Calculated properties

Co3Ni2 [R-3m] was studied in r²SCAN, where its optical reflectivity R at 450 nm equals 63 %, its optical reflectivity R at 550 nm equals 63 %, its optical reflectivity R at 633 nm equals 67 % and its optical reflectivity R at 650 nm equals 68 %.